chalcopyrite LiInTe2 (I-42d)
functional: DFT-PBE
calculated lowest direct bandgap: 1.414 eV
experiment: band gap 1.5 eV (tetragonal, direct)